Simulation summary

unsupported 5-cation-layer HfO2 (111) slab cleaved from the monoclinic P21/c phase, H2O coverage of 2 per 49 Å² on each side; one-shot HSE06 on r2SCAN+rVV10 orbitals and geometries (remark: not checked against measurements; sensitive to the arrangement of H; the k-mesh can miss a band edge); EA (bulk band edge, mean of both faces) 1.85 eV
freestanding ZrO2 membrane with (100) faces and 2 cation layers, derived from the polar oIII polymorph (Pca2_1), P ∥ c, 2 H2O(ads) per face, 26 Å² cell; one-shot HSE06 on r2SCAN+rVV10 orbitals and geometries (remark: not checked against measurements; sensitive to the arrangement of H; the k-mesh can miss a band edge); EA (bulk band edge, mean of both faces) 1.28 eV